Simulation summary

At the ωB97M-V/SMD//B3LYP-D4 with no outer waters level, the [In(SO<sub>4</sub>)<sub>2</sub>(H<sub>2</sub>O)<sub>4</sub>]⁻ anion in water (octahedral, singlet, ligand bound by 2 sulfuryl O; ligand, in any protonation state: sulfate) shows a Wiberg bond order from In to the ligand's sulfuryl O of 0.42 and a Wiberg bond order from In to water of 0.31.

According to ωB97M-V/SMD//B3LYP-D4 with no outer waters, aqueous [In(SO4)(H2O)5]⁺ (octahedral, singlet, ligand bound by 1 sulfuryl O; ligand, in any protonation state: sulfate) has a Wiberg bond order from In to the ligand's sulfuryl O of 0.43, a lowest Wiberg bond order from In to water of 0.31 and a highest Wiberg bond order from In to water of 0.33.